- Ru4Co5Ni (P-6m2): MACE-MPA-0 (machine-learned potential) bulk modulus 218 GPa